Calculated properties

Q: What does PBEsol on r2SCAN geometries give for the Te knock-on in Sb2Te3 (antimony(III) telluride) (tetradymite structure, PKA bonded to 6 Sb, 140-atom supercell at 0 K, r2SCAN+rVV10 lattice constants, recoil direction [0.66 -1 0.34 -0.02], 48° off the nearest bond direction, impact parameter 0.9 Å to the Te atom 4.2 Å ahead, single trajectory at a PKA energy of 15.7 eV) (remark: not checked against measurements)?
A: The highest potential energy of any trajectory frame, referenced to the ideal crystal is 10.36 eV.

Task: estimate the PBEsol result for the band of the bend of OH bonded to Ga (one mode per cell) at the reacting site before the step O-H* + Si2Cl6 → O-Si(SiCl3)Cl2* + HCl (SiCl3 = trichlorosilyl) on amorphous InGaZnO4 slab bearing 6.9 OH per square nanometer of surface (1.2 nm² per periodic cell) (remark: not checked against measurements; one small patch, and a learned potential made the glass).
Answer: surface-normal component of the infrared intensity per cell 17 km/mol

Task: estimate the HISS result for the nitrogen-oxygen pair (N_C–O_C) in 4H-silicon carbide (hk configuration on the C sublattice, M = 1 μB (q = 0) and 0 μB (q = -1), metastable geometry in the 0 charge state) (remark: one charge is never the lowest (negative U); it has rearranged away from the named sites; one vibration describes it poorly; such values missed their lab check).
Answer: electron–phonon coupling strength (Huang–Rhys factor) in charge state 0, from the geometry of charge state -1 14, effective phonon frequency ħΩ for charge state 0 in the 0/-1 configuration coordinate diagram 43 meV, effective phonon frequency ħΩ for charge state -1 in the 0/-1 configuration coordinate diagram 37 meV and PL band width W(0 K) for hole capture by the -1 state 0.32 eV

Q: What does LAK on r2SCAN geometries give for an O atom (bonded to 2 Ga and 1 Zn at 1.79 to 1.96 Å) in a-GaZnO (Ga:Zn = 2:1) (pristine structure from quench run 4) (remark: such values missed their lab check; a learned potential made the glass)?
A: The ¹⁷O quadrupole coupling C_Q (eQV_zz/h) is 5.05 MHz.

Task: estimate the TASK on r2SCAN geometries result for arsenic-doped diamond (Fd-3m, 3.12% of C sites substituted, 5.5×10²¹ cm⁻³) (periodic charge-neutral doping, pristine r2SCAN lattice constants, SOC not included) (remark: not checked against measurements; the Fermi level is uncertain).
Answer: Fermi energy measured from the bottom of the conduction band 0.630 eV

Task: estimate the result of a mean-field microkinetic model on RPBE//rev-vdW-DF2 (worse than guessing on published processes) for thermal ALD of NiAl on Al-terminated NiAl(100) using Ni(EtCp)2 and Al(C2H5)3 dosed in that order (doses: 10 Pa for 2 s then 100 Pa for 10 s, with 5 s purges) (remark: this model missed its lab check; the model has no sink for the precursor's carbon, so any that stays limits growth; the cycles deposit an excess of the co-reactant's metal, with solid C favoured; the co-reactant alone keeps depositing its own metal).
Answer: net number of Al atoms deposited per unit area per cycle at 400 °C 17 atoms/nm² and net number of Ni atoms deposited per unit area per cycle at 400 °C 0.00 atoms/nm²

Q: What does HSE06+D3(BJ) give for a complex of one oxygen vacancy and 2 hydrogen atoms near the interface of amorphous SiO2 on single-layer MoS2 (depth in a-SiO2 = 1.8 Å, relative to interface 1) (remark: one site in one model; shallow levels aren't counted)?
A: The most stable charge state from VBM to CBM of ML MoS2 is 0.00 e.

Task: estimate the HISS result for a vacancy on the sulfur sublattice (V_S) in tungstenite (tungsten disulphide) in No. 194 (spin magnetic moments of 0 and 1 μB in charge states 0 and -1, respectively).
Answer: mass-weighted atomic displacement between the relaxed 0 and -1 charge states 1.75 amu^½ Å and maximum displacement of any atom between the q = 0 and q = -1 geometries 0.07 Å

Task: estimate the ωB97X-D3(BJ) result for gaseous Zr(NMe2)3(SMe)⁻ (doublet, anion of: tris(dimethylamido)(methanethiolato)zirconium).
Answer: net Hirshfeld charge on the Zr atom 0.48 e, lowest Hirshfeld group charge among the N(CH3)2 ligands -0.36 e, max. Hirshfeld charge per NMe₂ ligand -0.34 e, Hirshfeld charge of the methanethiolato ligand -0.42 e, Hirshfeld atomic spin population of zirconium 0.73 and integrated Hirshfeld spin density on each dimethylamido ligand 0.04

Task: estimate the rev-vdW-DF2 result for an ordered monolayer of the thiol C8H18S (R-SH → RS* + ½ H2, R = octyl) on bare (100)-oriented ZrN surface (remark: not checked against measurements; a small difference, which magnifies errors).
Answer: differential reaction energy per molecule from 3.18 to 3.82 molecules/nm² (negative = favorable) -2.7 eV and differential reaction energy per molecule from 3.82 to 4.77 molecules/nm² (negative = favorable) -2.3 eV

Q: What does PBEsol with a finer k-mesh on r2SCAN+rVV10 geometries give for a shorted capacitor of polar (Pca21) Hf0.5Zr0.5O2 (001) between Mo(110) electrodes (8 cation planes thick, ordered alloy, bcc Mo strained to fit the film, single domain, polarization counted from cubic fluorite, with In in place of all the outermost cations and 1/2 O removed for each outermost cation at its top interface, polarized toward the top interface) (remark: the same calculation in HSE06 missed its lab check; an interface reacted)?
A: The conduction-band offset from the electrode Fermi level (P away from the interface) is 1.46 eV, the electron injection barrier at the electrode to which the polarization points is 2.04 eV, the hole injection barrier at the electrode from which the polarization points away is 2.59 eV and the hole Schottky barrier height with polarization pointing toward the interface is 2.01 eV.

Task: estimate the r2SCAN-D4/SMD//B3LYP-D4 result for the aqueous oxidation of the Ge-Ge bond of GeH2-Ge on an edge of a ten-atom cage cut from germanium and capped with H, as on a (100) face (a cluster model of germanium) by H2O2 (3 additional explicit water molecules, 1 M etchant, single-step oxidation) (remark: this method missed its lab check; B3LYP-D4 and ωB97M-V disagree, so the saddle may be misplaced; ωB97M-V's barriers for Ge and SiGe are far above those from measured etch rates).
Answer: free energy of activation ΔG_act (25 °C, max. rise from reactants or any prior minimum) 104.7 kJ mol⁻¹ and log10(k_Eyring/s⁻¹) per bond at 25 °C with 1 mol/L etchant -5.5